{"formula": "O_i in low-density a-InGaZnO4 (ρ = 5.53 g/cm³)", "case": "at a site where it rests at charge 0 as a peroxide ion, with O bonded to Ga at 1.86 Å, and O bonded to Zn at 2.12 Å, Zn at 2.14 Å, In at 2.22 Å", "xc": "HSE06 hybrid DFT", "remark": "a learned potential made the glass; not checked against measurements, and a related check on crystals missed; a single hole may be bound too weakly; one site in one model", "effective U of the defect [eV]": -1.35}